We ran HSE06 on r2SCAN geometries on an O atom (bonded to 4 In; 3.07 Å from the defect) at an O vacancy (charge 0; the missing O was bonded to 1 In, 1 Ga and 2 Zn; nearest metals In at 1.7 Å, Ga at 1.7 Å, Zn at 2.4 Å, Zn at 2.8 Å and In at 3.6 Å) in glassy InGaZnO<sub>4</sub> (remark: such values missed their lab check; a learned potential made the glass) and found that its C_Q (e²qQ/h) of ¹⁷O is -2.30 MHz.